the gas-phase ion-pair formation e⁻ + SbH2(OtBu) → SbH2⁻ + OtBu⁺ (rearranged) + e⁻ was studied in ωB97M-V//ωB97X-D3(BJ) (remark: not checked against measurements), where its thermodynamic energy threshold E_thr at 0 K equals 7.20 eV.

the gas-phase dissociative electron attachment e⁻ + Pd(NH2)(acac) → Pd(acac)⁻ + NH2 (acac: acetylacetonato) was studied in r2SCAN-D4//ωB97X-D3(BJ) (remark: not checked against measurements), where its thermodynamic energy threshold E_thr at 0 K equals 1.74 eV.

the gas-phase dissociative ionization e⁻ + Sc(SiMe3)Cl2 → ScCl2 + SiMe3⁺ + 2 e⁻ was studied in CCSD(T)//ωB97X-D3(BJ) (remark: not checked against measurements), where its thermodynamic energy threshold E_thr at 0 K equals 8.89 eV.

the gas-phase dissociative ionization e⁻ + GaCl2(iPr-amd) → GaCl(iPr-amd) + Cl⁺ + 2 e⁻ (iPr-amd: N,N'-diisopropylacetamidinato) was studied in PBE0-D3(BJ)//ωB97X-D3(BJ) (remark: not checked against measurements), where its thermodynamic energy threshold E_thr at 0 K equals 17.48 eV.

Within ωB97M-V//ωB97X-D3(BJ), the gas-phase dissociative ionization e⁻ + Hf(NH2)2(NMe2)2 → Hf(NH2)2(NMe2) + NMe2⁺ (rearranged) + 2 e⁻ (remark: not checked against measurements) is found to have a thermodynamic energy threshold E_thr at 0 K of 9.84 eV.

the gas-phase ion-pair formation e⁻ + SeMePh → SeMe⁻ + Ph⁺ + e⁻ was studied in PBE0-D3(BJ)//ωB97X-D3(BJ) (remark: not checked against measurements), where its thermodynamic energy threshold E_thr at 0 K equals 9.73 eV.

Within r2SCAN-D4//ωB97X-D3(BJ), the gas-phase dissociative electron attachment e⁻ + RhCp(NCMe) → Rh(NCMe) + Cp⁻ (NCMe: acetonitrile) (remark: not checked against measurements) is found to have a thermodynamic energy threshold E_thr at 0 K of 1.99 eV.

the gas-phase dissociative ionization e⁻ + IrCp(NH3) → Ir(NH3) + Cp⁺ + 2 e⁻ was studied in CCSD(T)//ωB97X-D3(BJ) (remark: not checked against measurements), where its thermodynamic energy threshold E_thr at 0 K equals 12.00 eV.

Within B2GP-PLYP-D3(BJ)//ωB97X-D3(BJ), the gas-phase dissociative electron attachment e⁻ + PdCpH → PdH + Cp⁻ (remark: not checked against measurements) is found to have a thermodynamic energy threshold E_thr at 0 K of 0.46 eV.

the gas-phase dissociative electron attachment e⁻ + ScCl3(OMe2) → ScCl2(OMe2)⁻ (as loosely held pieces) + Cl was studied in r2SCAN-D4//ωB97X-D3(BJ) (remark: not checked against measurements; another form is lower in this method), where its thermodynamic energy threshold E_thr at 0 K equals 5.14 eV.

Within B2GP-PLYP-D3(BJ)//ωB97X-D3(BJ), the gas-phase dissociative ionization e⁻ + LaCl2(OEt) → LaCl2⁺ + OEt + 2 e⁻ (remark: not checked against measurements; a structure keeps a stray imaginary mode) is found to have a thermodynamic energy threshold E_thr at 0 K of 10.91 eV.

Within PBE0-D3(BJ)//ωB97X-D3(BJ), the gas-phase dissociative ionization e⁻ + TeCl(NHtBu) → TeCl + NHtBu⁺ (rearranged) + 2 e⁻ (remark: not checked against measurements) is found to have a thermodynamic energy threshold E_thr at 0 K of 7.16 eV.